{"formula": "zircon-type ZrSiO₄", "case": "substitutional Na impurity at the Zr site (Na_Zr)", "xc": "DD-RSH-CAM", "r_min(Na–O), charge state q = -1 [Å]": 2.16, "Na dopant offset from the lattice site at q = -1 [Å]": 0.23, "r_min(Na–O), charge state q = -3 [Å]": 2.26, "Na dopant offset from the lattice site at q = -3 [Å]": 0.00}
{"formula": "alpha-NbO2", "sg": "I41/a", "case": "interstitial Na", "xc": "HSE06", "r_min(Na–O), charge state q = +1 [Å]": 2.02, "r_min(Na–O), charge state q = 0 [Å]": 2.02}